PBEsol predicts that Al1 Ga2 Sb3 (I-4m2) has a K0 of 52 GPa. PBE predicts that Cd1 Hg1 Se3 Zn1 (P3m1) has a K0 of 47 GPa.